tetragonal GeO2 (P4_32_12) / SevenNet-l3i5 (machine-learned potential) / energy of formation -1.61 eV per atom [expt.: GeO2 (phase not stated): formation enthalpy -131.7 kcal/mol, or -1.904 eV/atom (298 K)]